First-principles data

bismuth monotelluride (BiTe) (P-3m1); Boltzmann transport in two models of scattering (r²SCAN's bands fitted to HSE06's, with spin-orbit coupling); two-signed Seebeck coefficient S (T = 300 K): 18 uV/K
AgCdAuGeTe4 (I-4), temperature: 300, bands: hse06, doping: 20; Boltzmann transport in two models of scattering (r²SCAN's bands fitted to HSE06's, with spin-orbit coupling); two-signed Seebeck coefficient S (T = 300 K): -22 uV/K
HfS (I41md); Boltzmann transport in two models of scattering (r²SCAN's bands fitted to HSE06's, with spin-orbit coupling); two-signed Seebeck coefficient S (T = 300 K): 0.0 uV/K
Sr3Bi2O (Pbam), temperature: 300, bands: hse06, doping: 20; Boltzmann transport in two models of scattering (r²SCAN's bands fitted to HSE06's, with spin-orbit coupling); two-signed Seebeck coefficient S (T = 300 K): 38 uV/K